Simulation summary

When BaSrRu2O6 (space group P4/mmm) (+2% uniaxial strain along [110]) is calculated with optB86b-vdW, the DOS within ~0.2 eV of EF is 0.540 states/eV per atom, the spin polarisation of the electronic states near the Fermi level is 2.66 % and the maximum local spin moment is 1.220 μB.
We ran LDA on SnSrHf2O6 (space group Amm2) and found that its mass density is 8.062 g cm⁻³, its mean nearest-neighbour distance is 2.083 Å, its unit cell dimension a is 8.104 Å, its b-axis lattice constant is 5.743 Å, its cell parameter along the c axis is 5.836 Å and its ⟨d⟩ from the Sn site to its 12 NNs is 2.906 Å.